Computed values

According to r2SCAN+rVV10, the etch step NF3(g) → F (on 1 Ga) + NF2 (on 1 Sb) (NF3 breaking its N-F bond) on adsorbate-free GaSb(110) (1.58 nm² cell) has a zero-point vibrational energy (ZPVE) correction to the barrier height from the adsorbed state of -0.03 eV, a ZPE correction to the transition-state energy relative to the separated reactants of -0.02 eV, a ΔE_ZPE of adsorption into the pre-reaction state of 0.01 eV and a zero-point energy correction to the reaction energy relative to the separated reactants of -0.02 eV.

At the r2SCAN+rVV10 level, the etch step (*Ge)(*Si)(*SiH)GeF + HF(g) + H2O(g) → (*Si)(*SiH)GeF2 + *GeH + H2O(g) (HF breaking the Ge-Ge back bond, with H2O as the proton's relay) on Si0.5Ge0.5(100)-(2×1):H (one H per dimer atom) (at the Ge that starts bonded to F at 1.77, Si at 2.40, Si at 2.47 and Ge at 2.44 Å, whose 2.44 Å bond breaks, 1.22 nm² cell) (remark: one random arrangement of the alloy) shows a zero-point vibrational energy (ZPVE) correction to the barrier height from the adsorbed state of -0.13 eV, a ZPE correction to the transition-state energy relative to the separated reactants of 0.04 eV, a vibrational zero-point term in the energy of co-adsorption of both unreacted molecules of 0.17 eV and a zero-point vibrational energy (ZPVE) correction to the reaction energy, with reactants and products at infinite separation of 0.00 eV.

According to r2SCAN+rVV10, the etch step *HfF + HF(g) → *HfF-F + H (on 1 O), where F is shared with Hf (HF splitting its H-F bond; once the site has reacted with 1 HF) on uncovered amorphous HfO2 surface (1.19 nm² cell) (remark: one patch of a glass that a learned potential made) has a ΔE_ZPE for the barrier measured from the adsorbed state of -0.08 eV, a zero-point energy correction to the transition-state energy, relative to the separated reactants of 0.00 eV, a ZPE correction to E_ads before reaction of 0.08 eV and a ZPE correction to the reaction energy (separated reactants → product) of 0.12 eV.

At the r2SCAN+rVV10 level, the etch step (*Si)(*SiH)2SiF + HF(g) + HF(g) → (*SiH)2SiF2 + *SiH + HF(g) (HF breaking the Si-Si back bond, with a second HF as the proton's relay) on (110)-oriented silicon in which every top surface atom carries one H atom (1.25 nm² cell) (remark: the relay never takes the proton) shows a zero-point vibrational energy (ZPVE) correction to the barrier height from the adsorbed state of -0.10 eV and a ZPE correction to the transition-state energy relative to the separated reactants of 0.04 eV.

At the r2SCAN+rVV10 level, the reaction N-H* + Si3H8 → N-SiH2(SiH3)* + SiH4 (first ligand exchange) on β-phase Si3N4(0001) at coverages of 6.0 NH2 nm⁻² and 6.0 NH nm⁻² (1.50 nm² cell) (remark: the saddle covers only part of the step) shows a ZPE contribution to Ea (from the adsorbed state) of -0.12 eV and a zero-point energy correction to the transition-state energy relative to the separated reactants of -0.08 eV.

At the r2SCAN+rVV10 level, the ligand transfer F* + SiBr(CH3)3 → Br* + SiF(CH3)3, which hands Br to a top Zn atom (originally bonded to 4 F and 1 O) on fluorinated wurtzite ZnO(10-10), with 11.9 F per nm² (1.34 nm² cell) (remark: the surface is metastable, as it has a lower form) shows a ΔE_ZPE for the barrier measured from the adsorbed state of -0.02 eV, a zero-point energy correction to the transition-state energy, relative to the separated reactants of -0.01 eV, a ZPE correction to E_ads before reaction of 0 eV and a ZPE(separated products) − ZPE(separated reactants) of 0.01 eV.

According to r2SCAN+rVV10, the reaction TaCl5 → TaCl4* + Cl* (dissociative adsorption) on clean rhodium (111) surface (0.99 nm² cell) (remark: r2SCAN+rVV10's magnetism here may be an artefact) has a ZPE(TS) − ZPE(adsorbed state) of 0.00 eV, a zero-point energy correction to the transition-state energy relative to the separated reactants of 0.00 eV, a ZPE(adsorbed state before reaction) − ZPE(separated reactants) of 0.00 eV and a ZPE correction to the reaction energy, separated reactants → product of 0.01 eV.

According to r2SCAN+rVV10, the ligand transfer F* + AlCl(CH3)2 → CH3* + AlFCl(CH3), which hands CH3 to a top Al atom (originally bonded to 3 O and 3 F; already with 1 CH3 in place of as many F) on fluorinated α-Al2O3 (0001) surface with an F coverage of 15.3 nm⁻² (1.37 nm² cell) (remark: other bonds change too) has a ΔE_ZPE for the barrier measured from the adsorbed state of -0.01 eV and a zero-point energy correction to the transition-state energy, relative to the separated reactants of 0.00 eV.